Computed values

Ge6SSeTe4 [Cm, monoclinic]; DFT (PBEsol); volume 27.7 Å³/atom
RbKNaP [P6_3mc, hexagonal]; SOGGA; elastic Debye temperature 219.9 K